Computed values

Compound	Symmetry	Case	experiment	Theory	Remark	Magnetic moment [μB per atom]
Na5 Ni1 O2 S1	P4/mmm	biaxially strained by +1% in the (100) plane	-	GGA-PBEsol	-	0.11
Nb1 O4 V1	Cmmm	-	-	GGA-PBE	-	0.32
Fe3 Si1	Pm-3m	-	Fe3 Si1 (D0_3 (AlFe3 type), Fm-3m): saturation moment per atom 1.21 μB (6.5 K)	GGA-PBEsol	-	1.54
MnW2Si	Fm-3m	-	-	GGA-PBEsol	not the ground state	0.38
As2 Mn2 Sr1	P-3m1	spins antiparallel between neighbouring (11-20) planes	-	GGA-PBEsol	-	0.00
O8 Sc1 Tl3 V2	P-3m1	-	-	r²SCAN	-	0.00
rutile FeF2	P42/mnm	+2% uniaxial strain along [100]	FeF2 (amorphous): saturation moment per atom 1.3 μB (film, approximate; saturated at high field, below 21 K, magnetization)	r²SCAN0	-	0.00
Nb2CrCo9	P63mc	-	-	GGA-PBE	-	1.10
Gd1 Pd1 Sn1	Pnma	-	-	PBE+U	-	0.00
Ta4Mo2RuCo	R-3m	-	-	r²SCAN	-	0.16
Mn2 Ni5 Pt1	Pmmm	-	-	GGA-PBE	-	1.15
Mn2SeTe	P2/m	-1.5% uniaxial strain along [001]	-	GGA-PBEsol	-	0.00
Br2 Cr2 O1 Se1	Pmm2	same cell size and shape as Cr2OSBr2	-	GGA-PBE	-	1.00
FeVO4	Cmcm	+0.75% shear strain between [001] and [010]	-	RPBE	not the ground state	0.83
cubic perovskite NdCoO3	Pm-3m	-	-	GGA-PBE	not the ground state	0.94
Li8 Ni1 Sb3	P6_3/mcm	-	-	GGA-PBE	-	0.00
B1 NdS	-	-	-	DFT-LDA	-	1.89
VPtS2Se2	-	sheet	-	GGA-PBE	-	0.17
Cs4 F12 Fe3 Ni1	Im-3m	-	-	r²SCAN	-	0.50
Co3 Fe2 Ni3	Pmmm	biaxially strained by +4.5% in the (001) plane	-	GGA-PBE	-	1.48
Nb1 O6 Ru1 Sr2	I4/m	-	-	GGA-PBEsol	-	0.10
Co2 Ga1 Ge1 Pt2	P-6m2	-	-	GGA-PBEsol	-	0.38
Ba1 Fe2 Hf1 O6	P4/mmm	same cell size and shape as BaAl2HfO6	-	GGA-PBEsol	-	0.44
Na3 O8 V4	Pmmn	-	-	r²SCAN	-	0.47
Cr1 K1 S2	R-3m	-	-	AM05	-	0.75
Ga1 Ni1 O5 Sr2	Ima2	-	-	PBE+U	-	0.11
Fe10 W2 Y1	Immm	-	-	GGA-PBE	-	1.41
Al3 Eu5 Ga2 Sn1	P-6m2	-	-	PBE+U	-	0.00
cubic RbMnF3	-	-	-	DFT-LDA	-	0.00
Bi2RuFeO6	R3	-1.6% biaxial strain in the (0001) plane	-	GGA-PBE	-	0.39
Co2 Ir1 Ru1	C2/m	+1.6% uniaxial deformation along [010]	-	GGA-PBEsol	-	0.66
Co3 F7 K1	C2/c	-	-	r²SCAN	-	0.82